At the r²SCAN level, the neutral F vacancy (V_F) (site 1 of 3) in Y2CsF7 in Cmmm (40-atom cell) shows a calculated max. energy gap near EF of 5.564 eV and a calculated electronic gap between occupied and empty levels of 1.142 eV.